First-principles data

* the reaction CH3NH* → CH3N* + H* on Si-terminated Mo5Si3(110): RPBE//rev-vdW-DF2 (remark: not checked against measurements) reaction energy for separately adsorbed reactants and products -0.19 eV
* bare Ru(0001), reaction CCTBA → Co2(CO)5(C6H10)* + CO* (CCTBA = dicobalt hexacarbonyl tert-butylacetylene), 1.01 nm² cell: RPBE//r2SCAN+rVV10 (remark: not checked against measurements; other bonds change too) reaction energy from the separated reactants to the adsorbed products, with the surface annealed -3.07 eV
* elementary step CHCHCHC* + * → CCHCHC* + H* on Rh(211): rev-vdW-DF2 (remark: not checked against measurements) reaction energy for separately adsorbed reactants and products -0.11 eV
* surface dissociation step AlCl3* + * → AlCl2* + Cl* on Al/Ir-terminated IrAl(110): r2SCAN+rVV10//rev-vdW-DF2 (remark: this method puts whole depositions too far uphill) reaction energy for separately adsorbed reactants and products -0.01 eV
* vitreous HfSiO4, reaction Hf-O + HCl → Hf-Cl + H-O of one molecule with one Hf-O bond, at one 2 Å bond picked for a low transition state, with the attacked Hf bonded to 6 O, and the leaving O to 1 Si and 1 Hf at an angle of 164° to the bond: rev-vdW-DF2 on r2SCAN+rVV10 geometries (remark: the same calculation in r2SCAN+rVV10 missed its lab check on reaction energies; a learned potential made the glass; other bonds change too; the search is unsure in glasses with a metal; the molecule falls apart with no barrier; the attacked bond doesn't fully break) Δ_rE relative to the infinitely separated molecule and glass, negative if exoergic -0.71 eV
* Ir(CH2CHCH2)(CH2CHCH)* dissociation into Ir(CH2CHCH2)* and CH2CHCH* on Ir(211): RPBE//rev-vdW-DF2 (remark: this method puts whole depositions too far uphill) reaction energy for separately adsorbed reactants and products -0.60 eV
* bare TiN(100), reaction RuO4 → RuO3* + O* at a full inhibitor layer of 1,2,4-triazole (bound by triazole → C2H2N3* + ½ H2; 5.6 per nm²), less one molecule per cell,, 1.78 nm² cell: optB88-vdW//r2SCAN+rVV10 (remark: not checked against measurements) ΔE_rxn (separated reactants → adsorbed products) -4.34 eV
* elementary step SiH* → H* + Si* on C54-TiSi2(111) with Si termination: r2SCAN+rVV10//rev-vdW-DF2 (remark: not checked against measurements; the surface itself rearranges) reaction energy for separately adsorbed reactants and products -0.13 eV